Computed values

With PBEsol on HSE06 geometries, we obtain for cobalt on the titanium site in tetragonal strontium titanium oxide [#140] (charge -1, spin 2, about C1 symmetry, nucleus: Ti with 6 O at 1.87 to 2.06 Å, 3.88 Å from the atom with the most spin) (remark: hardly checked against measurements for such a metal; the ground state is unsure; some of the distortion may be the host's own) a ⁴⁷Ti Fermi contact term a_iso of -1.65 MHz and a ⁴⁷Ti anisotropic hyperfine coupling b (A∥ = a + 2b) of -0.30 MHz. With HSE06, we obtain for Ni on Ti's site in rutile TiO2 [P42/mnm] (charge -2, spin 1, about D2h symmetry, nucleus: Ti with 6 O at 1.87 to 2.00 Å, 3.54 Å from the atom with the most spin, mean of 4 alike) (remark: hardly checked against measurements for such a metal) a ⁴⁷Ti Fermi contact term a_iso of 0.29 MHz and a ⁴⁷Ti anisotropic hyperfine coupling b (A∥ = a + 2b) of 0.14 MHz. With r²SCAN on HSE06 geometries, we obtain for the carbon-titanium pair (C_O–Ti_Hf) in m-hafnium dioxide (charge +1, spin 1/2, on the O site with 3 Hf at a mean 2.08 Å, about C1 symmetry, nucleus: Ti with 1 C at 1.96 Å and 6 O at 1.99 to 2.23 Å, part of the defect, 1.96 Å from the atom with the most spin) (remark: transition-metal guests' couplings missed their lab check; this charge is never the stable one; much of the isotropic part may be the PAW potential's error; the orbital term is left out, and may be large; in a test radical the isotropic part was over 25% off the all-electron value) a ⁴⁷Ti Fermi contact term a_iso of 0.95 MHz.